Calculated properties

| crystal | symmetry | case | lab value | functional | remark | result |
|---|---|---|---|---|---|---|
| Te2O5 | P21 | - | density = 5.69 g/cm³ | r²SCAN | - | hull distance 0.0 meV per atom; cohesive energy 3.68 eV/atom; mass per unit volume 5.58 g/cm^3; formation energy with SOC -0.982 eV/atom |
| In2Se3 (indium selenide) | #44 | In vacancy (VIn), in the growth that favours it most | - | r2SCAN+rVV10 with HSE06 band edges | - | defect formation energy with EF halfway between the VBM and CBM 1.39 eV |
| CdCl2 | R-3m | - | - | r2SCAN+rVV10 | - | energy of exfoliation 12.2 meV/Å²; energy of exfoliation 52 meV per atom; single-layer ionisation potential 8.35 eV; χ (monolayer) 3.67 eV; overall nucleus-to-nucleus thickness of the 2D sheet 2.89 Å |
| CaF2 | Fm-3m | vacancy of Ca next to a vacancy of Ca | - | HSE | v_Ca–v_Ca(-3) may not be converged | association energy for (V(Ca)–V(Ca))′′′ from V(Ca)′′ + V(Ca)′ (energy cost of separating the pair) -0.41 eV |